Computed values

1. NbW3S6Se2 (P-6m2, hexagonal), V_{W}^{0} center (site 2 of 2), 36-atom supercell, referenced to the pure elements: r2SCAN+rVV10 formation enthalpy 5.8 eV
2. CV2 (P-3m1, trigonal), Bi_{V} center, 1-in-18 replacement: r2SCAN N(E) within ~0.4 eV of EF 0.514 states/eV per atom
3. PdSe2, (11-20)-oriented slab, thickness ≈ 8 Å, Sn substituted for the outermost Pd: PBEsol average nearest-neighbor distance 2.511 Å, distance between the outermost atomic planes 6.235 Å, distance from a substituted site to the nearest host atom in the film 2.725 Å
4. ZrTiCu (P4/nmm, tetragonal), vanadium-for-titanium substitution, 1-in-8 replacement: r2SCAN a-axis length 3.068 Å, unit-cell parameter c 10.83 Å, mean dopant-site bond length (CN = 8) 2.618 Å, ΔV_atom/V_atom -0.879 %